[DFT-PBEsol] otherwise H-passivated Si(001)-(2×1) surface, band of the twist of SiH2 bonded to Cl and Si (one mode per cell) at the reacting site after the step SiH2Cl2(g) → SiH2Cl* + Cl* (at the two atoms of one dimer (bare Si and bare Si)), A_cell = 2.4 nm² (remark: not checked against measurements; the product may have lower forms; rough, from few k-points): in-plane infrared intensity I_x + I_y per cell = 18 km/mol
[DFT-PBEsol] amorphous SiO2 slab bearing 4.1 OH per square nanometer of surface, band of the Si-O stretch of O bonded to two Si (mixed with the O-Si stretch of SiH3 bonded to O; umbrella of SiH3 bonded to O; one mode per cell) at the reacting site before the step O-H* + O-SiH3* → (O)2SiH2* + H2 (earlier: SiH3(NiPr2) binds at O-H and loses NiPr2 as HNiPr2), A_cell = 1.5 nm² (remark: not checked against measurements; one small patch, and a learned potential made the glass; rough, from few k-points): in-plane infrared intensity I_x + I_y per cell = 280 km/mol